{"compound": "B2 TiFe", "system": "(110) surface plane, 16.5 Å film", "method": "MACE-MPA-0 (machine-learned potential)", "γ_surf [J/m²]": 2.39}